DFT results

formula	symmetry	case	theory	result
Cu2ZrSe3	C2/m	-	PET-OMat-S (machine-learned potential)	bulk modulus 46 GPa
Cd1 Cl6 Na2 Pb1	R3	+1% axial strain in the [1-100] direction	r2SCAN meta-GGA	static dielectric constant 10.0